Calculated properties

PBEsol+DMFT at 600 K predicts that CoPt$_{3}$O$_{6}$ (Cmmm, #65) has a DMFT magnetic-ion character of the band-edge states (lesser of the two edge values, 0 if there is no gap or a broad band defines it) of 0.00 %. AFQMC on cohesion (with the RPA's size correction) gives chalcopyrite MgSiAs$_{2}$ a cohesive energy from auxiliary-field quantum Monte Carlo of 3.46 eV per atom and a ratio of the correlation contribution to the total cohesive energy of 45.7 %.